DFT results

According to PBEsol (partly with r2SCAN force constants) + T-matrix and Boltzmann transport, La replacing C in 4H-silicon carbide (P6₃mc) (4H structure, off-center La_C(h) with charge +3, phonon scattering by carriers excluded, direction-averaged) (remark: the same calculation in r2SCAN missed its lab check on dopants that give free carriers; the defect's scattering is probably a little low; from a small supercell, whose images affect the defect strongly) has a lattice thermal conductivity at 300 K (1e17 defects/cm³) of 419 W/(m K), a lattice thermal conductivity at 300 K (1e18 defects/cm³) of 377 W/(m K), a lattice thermal conductivity at 300 K (1e19 defects/cm³) of 243 W/(m K) and a lattice thermal conductivity at 300 K (1e20 defects/cm³) of 91.2 W/(m K).
At the r2SCAN molecular dynamics level, one impact of a neutral 25 eV Ar atom on bare Si(100), with buckled dimers (p(2×2)) (incident at 55° from the normal, on a line that passes 0.80 Å from Si at the top and 1.31 Å from Si 1.4 Å below the top, slab at 0 K, depths below the host's highest atom, negative above it) (remark: one trajectory, not a mean) shows a distance from the projectile to its nearest atom (at 1.2 fs) of 3.75 Å, a distance from the projectile to its nearest atom (at 7.1 fs) of 3.12 Å, a distance from the projectile to its nearest atom (at 13.1 fs) of 2.50 Å, a distance from the projectile to its nearest atom (at 19.2 fs) of 1.95 Å, a distance from the projectile to its nearest atom (at 26 fs) of 1.63 Å and a distance from the projectile to its nearest atom (at 34.2 fs) of 2.00 Å.
At the DD-r2SCAN level, the O vacancy in cassiterite (tin dioxide) (N↑ − N↓ equivalent to 1 μB at q = +1 and 0 μB at q = 0) (remark: from an extrapolated curve; such barriers missed their lab check, and real ones can be far lower) shows a classical capture barrier from the configuration-coordinate curves (electron capture at charge +1) of 0.00 eV.
According to PBEsol ΔSCF on r2SCAN+rVV10 geometries, a surface Hf atom (bonded to 3 O and 4 F, and to O of the adsorbate; 2.1 Å below the adsorbate-free surface's top heavy atom) beside intact adsorbed H2O2 on fluorinated monoclinic HfO₂(1̄11) surface (18.3 F/nm²) (adsorption density 0.76 nm⁻²) (remark: its lab check passed, but had no case like this; the surface is metastable, as it has a lower form; a bond of the surface opens; less sure for a transition metal in a compound) has a core-level Hf 4f7/2 binding-energy shift (relative to the substrate's own line) of 0.92 eV.
According to RPBE//rev-vdW-DF2, BH₃* → BH₂* + H*, Ru(0001), 3.1 Me-amd nm⁻² precoverage (1.59 nm² cell, Me-amd: N,N'-dimethylacetamidinate) has an activation barrier from the adsorbed reactant of 0.21 eV and a reverse activation barrier from the separately adsorbed products of 0.20 eV.
At the HSE06 on r2SCAN+rVV10 geometries level, the nonpolar orthorhombic Pbcn polymorph of Hf₀.₅Zr₀.₅O₂ at cation fractions of 3.12% Mg and 6.25% Ta (fully relaxed Zr₁₅Hf₁₄Ta₂MgO₆₄ supercell, one special quasi-random structure) (remark: not checked against measurements) shows a highest filled level relative to the polar Pca21 phase's (aligned at the anions) of -0.31 eV and a lowest empty level relative to the polar Pca21 phase's (aligned at the anions) of 0.20 eV.
According to r2SCAN ΔSCF, Hf on Ge's site next to interstitial H in α-quartz GeO2 (P3121) (charge +1, atom: Ge with 4 O at 1.72 to 1.83 Å, 2.3 Å from the defect) (remark: such values missed their lab check) has a core-level Ge 2p binding-energy shift (relative to the perfect crystal) of 1.13 eV, an initial-state part of the Ge 2p shift (relative to the perfect crystal) of 1.13 eV and a final-state (screening) part of the Ge 2p shift (relative to the perfect crystal) of 0.00 eV.
At the r2SCAN ΔSCF on r2SCAN+rVV10 geometries level, a surface Si atom (bonded to Si and 2 Ge, and to O of the adsorbate; 4.6 Å below the adsorbate-free surface's top heavy atom) beside reacted O3 (split into 2 × O (on Si) and O (on Ge and Si)) on Si0.5Ge0.5(100)-(2×1), with one Cl on each dimer atom (coverage 0.82 per nm²) (remark: one random arrangement of the alloy; other products may be lower) shows a core-level Si 2p3/2 binding energy (from the vacuum level of the adsorbate-free surface, calibrated to one measured line) of 106.19 eV, a core-level Si 2p3/2 binding-energy shift (relative to the substrate's own line) of 0.88 eV, an initial-state part of the Si 2p3/2 shift (relative to the substrate's own line) of 0.55 eV and a final-state (screening) part of the Si 2p3/2 shift (relative to the substrate's own line) of 0.33 eV.
According to rev-vdW-DF2, the reaction N2H4* → NH2NH* + H* on Rh(211) precovered with 2.8 CH2CHCH2 per nm² (1.07 nm² cell) (remark: this method missed its lab check on clean surfaces' barriers; any barrier to entering the layer is left out) has an energy of the transition state relative to the gas-phase reactant of -0.57 eV.
At the HSE06 band edges on the r2SCAN+rVV10 line-up level, a shorted FeCAP made of (001)-oriented Pca21 ZrO₂ and (111)-oriented, titanium-terminated TiN electrodes (8 cation planes thick, rock-salt TiN strained to fit the film, abrupt single-domain model, polarization counted from cubic fluorite, with 1/2 O removed and 1/2 N added for each outermost cation at its top interface, polarized toward the top interface) (remark: this method missed its lab check; a band edge is near the Fermi level in r2SCAN+rVV10, so carriers may spill into the film; electrons in the film probably pin an interface's barrier) shows an electron barrier (interface that the polarization points away from) of 1.26 eV, an electron barrier (interface that the polarization points toward) of 0.60 eV, a hole barrier (interface that the polarization points away from) of 4.31 eV and a hole barrier (interface that the polarization points toward) of 4.97 eV.
According to PBEsol, (Na, Nb) co-substituted perovskite BaTiO₃ (1 Na on Ba sites and 1 Nb on Ti sites per 8 formula units) (single SQS realization, relaxed to zero stress then held at constant strain, R3m symmetry, a ≤ b ≤ c in the pseudocubic frame, monodomain state at 0 K) (remark: the same calculation in r2SCAN+rVV10 missed its lab check; the cell is polar, so this may be a frozen ferroelectric's response) has a mean static permittivity of 71.4, a static permittivity along a of 71.4, a static permittivity along b of 71.4 and a static permittivity along c of 71.4.
At the ωB97M-V/SMD//B3LYP-D4 level, the second transition state in the aqueous cleavage of the Al-P bond of Al(OH)2(H2O)-PH2 (a cluster model of AlP) by HBr (3 further explicit waters, etchant at 1 mol/L, its parts already together, a path on which the metal first binds the new group; at this point: Al-Br forms) shows a Al-P Wiberg bond order (bond to the leaving group) of 0.44, an intrinsic atomic orbital charge on the central Al of 1.33 e, an intrinsic atomic orbital charge on the leaving P of 0.22 e and a Al-Br Wiberg bond order (forming bond) of 0.23.